Simulation summary

- L12 AuAg$_{3}$, same cell size and shape as Ag$_{3}$In: rSCAN (remark: doubtful) average v$_{F}$ 10.93 10⁵ m/s
- tetragonal CdSiSb$_{2}$ (P4/mmm): rSCAN (remark: doubtful) average v$_{F}$ 9.691 10⁵ m/s
- hexagonal ScY (P$\bar{6}$m2), (0001) plane strained biaxially by +1.2%: PBEsol+SOC (remark: doubtful) average v$_{F}$ 2.439 10⁵ m/s
- ZrN (P63/mmc), +0.5% uniaxial strain along [0001]: DFT (PBEsol) (remark: doubtful) average v$_{F}$ 4.752 10⁵ m/s